r2SCAN meta-GGA predicts that Al20 Li2 Mg1 (space group I4mm, no. 107) has a magnetization M of 0.00 Bohr magnetons per atom. r²SCAN0 gives Ca23 O32 Rb1 Ta1 Zr3 (space group Amm2, no. 38) an average volume per atom of 14.6 A^3/atom. HSE06 hybrid DFT gives B6 Mo1 O12 (space group R-3, no. 148) a theoretical Eg (direct) of 4.09 eV and a theoretical Eg (with SOC) of 4.04 eV. r²SCAN+rVV10 gives Ba1 Cu2 O4 (space group Pnma, no. 62) a theoretical density of 5.08 g/cc, an E_hull (compound itself excluded from the hull) of 33 meV/atom and an E_coh per atom of 4.57 eV/atom. r2SCAN meta-GGA gives Al1 C3 Ti2 W2 (space group P63/mmc, no. 194) a bulk modulus of 253 GPa. r2SCAN meta-GGA gives a neutral O vacancy in Gd2Ge2O7 (space group Fd-3m) a change in net magnetic moment per vacancy of 0.00 μB. r2SCAN meta-GGA gives LaMgAgAs2 (space group P3m1) a formation energy of -1.03 eV/atom. r2SCAN meta-GGA gives the (170) surface of ScNiGa2 (space group Cmcm) (no spin) a surface formation energy of 1.59 J/m2. r2SCAN meta-GGA gives Ir1 Ta1 W6 (space group P4/nmm, no. 129) a magnetization M of 0.00 Bohr magnetons per atom. r²SCAN+U predicts that kusachiite (copper bismuth oxide) has a maximum on-site magnetic moment of 0.65 μB, a magnetisation μ0M of 0.00 T and a lowest energy among non-FM spin configurations, referenced to FM of -8 meV per magnetic atom. In experiments on it, the ordered moment is 0.63 μB (for Cu, very low temperature). r²SCAN+rVV10 gives strontium diazenide (SrN2) (space group I4/mmm, no. 139) a theoretical density of 4.21 g/cc, an E_hull (compound itself excluded from the hull) of -204 meV/atom, an E_coh per atom of 4.58 eV/atom and a DOS at the Fermi level of 0.06 per eV per atom. r2SCAN meta-GGA predicts that K3PO4 (space group Pnma) has a bulk modulus of 43 GPa. r2SCAN meta-GGA predicts that Hf1 Mg1 S6 Y2 (space group P21/c, no. 14) has a theoretical density of 4.51 g/cc, an E_hull (compound itself excluded from the hull) of 9 meV/atom and an E_coh per atom of 5.48 eV/atom. r2SCAN meta-GGA gives Be2 Ga1 N4 P1 (space group Pmn21, no. 31) an average volume per atom of 8.6 A^3/atom. r2SCAN meta-GGA predicts that K1 Pt4 (space group P63/mmc, no. 194) has a magnetization M of 0.00 Bohr magnetons per atom. r2SCAN meta-GGA gives Ag1 Ga2 Li1 O4 (space group P63/mmc, no. 194) a theoretical density of 6.38 g/cc, an E_hull (compound itself excluded from the hull) of 21 meV/atom and an E_coh per atom of 4.48 eV/atom. r2SCAN meta-GGA predicts that Al2 As3 Ga1 Ge1 Si1 (space group R3m, no. 160) has a theoretical density of 4.15 g/cc, an E_hull (compound itself excluded from the hull) of 22 meV/atom and an E_coh per atom of 3.80 eV/atom. r2SCAN meta-GGA predicts that Cl6 Mg2 Ru1 (space group C2/m, no. 12) has a rigidity modulus of 11 GPa and an elastic modulus (E) of 27 GPa. DD-RSH-CAM with spin-orbit coupling predicts that F6 Hg2 Sb1 (space group P-1, no. 2) has a theoretical band gap of 0.86 eV. r2SCAN meta-GGA gives the (100) surface of Mg5FeSiO8 (space group Immm) a surface formation energy of 2.28 J/m2. r2SCAN meta-GGA predicts that La1 Ni2 O1 Si2 (space group I4/mmm, no. 139) has a bulk modulus of 144 GPa. r2SCAN meta-GGA predicts that Fe8 Ga1 (space group R-3, no. 148) has a rigidity modulus of 77 GPa and an elastic modulus (E) of 199 GPa. HSE06 hybrid DFT predicts that α-gallium germanium telluride has a theoretical Eg (direct) of 0.89 eV and a theoretical Eg (with SOC) of 0.80 eV. r2SCAN meta-GGA gives As2 Co2 Ge4 Pt1 (space group P21/c, no. 14) a rigidity modulus of 76 GPa and an elastic modulus (E) of 190 GPa.